Simulation summary

When the band of the antisymmetric N-C stretch of CH2 bonded to C and N (mixed with the rock of CH3 bonded to C; 3 modes per cell) at the reacting site after the step O-H* + Hf(NEt2)4 → O-Hf(NEt2)3* + HNEt2 on α-cristobalite SiO2(101) with 4.9 single silanols per nm² (1.6 nm² cell) is calculated with rev-vdW-DF2 (remark: not checked against measurements; the product may have lower forms), the infrared intensity I$_⊥$ (per cell, field perpendicular to the surface plane) is 36 km/mol.